r²SCAN gives rock-salt calcium oxide (+3.6% equibiaxial strain in (001)) a hole conductivity effective mass (directional harmonic mean) of 0.899 m_e, a strain energy per atom of 24.58 meV/atom and an average in-plane stress (tensile positive) of 7.465 GPa.